Computed values

Within DFT-r2SCAN, PbTeO4 (P21/c) is found to have a crystal density of 7.59 g/cm3, an energy above the lowest-energy combination of other phases of 46 meV atom⁻¹ and a cohesive energy of 3.89 eV atom⁻¹.